First-principles data

With r²SCAN, we obtain for the (210) face of AlTi$_3$N$_4$ (Pm-3m, No. 221) (top layer AlTiN$_2$, then Ti$_2$N$_2$ and, on the other side, top layer Ti$_2$N$_2$, then AlTiN$_2$) a mean surface energy of 2.16 J/m² and a mean tensile surface stress averaged over directions of 1.7 N/m.

Calculations on the (101) face of AgCuAl$_2$Te$_4$ (I-4, No. 82) (top layer Ag, then Te and, on the other side, top layer Te, then Al) with r2SCAN+rVV10 yield a mean surface energy of 0.51 J/m² and a mean tensile surface stress averaged over directions of 0.1 N/m.

Calculations on the (0001) face of V$_2$GaC (P6$_3$/mmc, No. 194) (top layer Ga, then V and, on the other side, top layer V, then C) with r²SCAN yield a mean surface energy of 2.47 J/m² and a mean tensile surface stress averaged over directions of 1.5 N/m.

With r²SCAN, we obtain for the (10-11) face of TaRu$_3$ (R-3m, No. 166) (top layer 2 Ru, then 2 Ru and TaRu and, on the other side, top layer 2 Ru, then TaRu) a mean surface energy of 2.84 J/m² and a mean tensile surface stress averaged over directions of 3.2 N/m.